Simulation summary

formula	space group	case	theory	remark	energy of formation [eV]
orthorhombic InGa2AlP4	Amm2, No. 38	neutral point defect P_Ga (site 1 of 2), 32 atoms per supercell, pure elements as reference	hybrid DFT (HSE06)	doubtful: it includes the strain energy of another functional's geometry	3.15
YGe2TaO8	I-4	neutral Ta-on-Ge antisite (site 1 of 2), 24-atom cell, from the pure elements	MACE-MPA-0+D3(BJ) (machine-learned potential)	-	-3.71
orthorhombic TaW2B4	Immm, No. 71	neutral point defect H_i, 35 atoms per supercell, pure elements as reference	DFT-PBEsol	-	1.51
orthorhombic BeZnS2	Pna21, No. 33	neutral point defect Cu_i, 32 atoms per supercell, pure elements as reference	DFT-PBEsol	-	3.36
triclinic Pt8PdCu2	P-1, No. 2	neutral point defect B_i, 33 atoms per supercell, pure elements as reference	PET-OMAD-S (machine-learned potential)	-	-0.14
Ni6InSb	P-6m2	neutral Ni vacancy (site 2 of 2), 24-atom cell, from the pure elements	hybrid DFT (HSE06)	doubtful: it includes the strain energy of another functional's geometry	0.70
tetragonal WMo5Al2	P-4m2, No. 115	neutral point defect V_W, 32 atoms per supercell, pure elements as reference	SevenNet-0 (machine-learned potential)	-	1.95
InSb5Se4Te5	-	neutral point defect In_Te (site 3 of 5) in a sheet, 30 atoms per supercell, pure elements as reference	PET-OMAD-S+D3(BJ) (machine-learned potential)	-	1.26
tetragonal CaIr2SiGe	I4mm, No. 107	neutral point defect V_Ca, 25 atoms per supercell, pure elements as reference	DFT-PBEsol	-	3.55
rhombohedral Na2CdMnCl6	R3, No. 146	neutral point defect Mn_i, 30 atoms per supercell, pure elements as reference	DFT-PBEsol	-	2.45
tetragonal Sr2IrPt3Ga4	P-4m2, No. 115	neutral point defect Ga_Pt (4-fold site), 30 atoms per supercell, pure elements as reference	DFT-PBEsol	doubtful: it relaxed to a cell whose proportions differ from the given one's by over 8%	1.45
Hf2SnS6	-	neutral point defect V_S in a sheet, 36 atoms per supercell, pure elements as reference	DFT (r2SCAN)	-	1.77
In3GaN2As2	Amm2	neutral In vacancy (site 1 of 2), 32-atom cell, from the pure elements	PET-OMat-S (machine-learned potential)	-	2.54
monoclinic Ru2Si	C2/m, No. 12	neutral point defect V_Ru (12-fold site), 36-atom supercell, Si-rich conditions	rMS-RPBEl	doubtful: it includes the strain energy of another functional's geometry	2.10
triclinic Ba5Mg4In4	P-1, No. 2	neutral point defect H_i, 26 atoms per supercell, pure elements as reference	r²SCAN+SOC	doubtful: it includes the strain energy of another functional's geometry	-0.78
tetragonal Pt8Cu	I4/mmm, No. 139	neutral point defect V_Pt (next to 2 Cu and 10 Pt), 27-atom supercell, Pt-rich conditions	hybrid DFT (HSE06)	doubtful: it includes the strain energy of another functional's geometry	1.22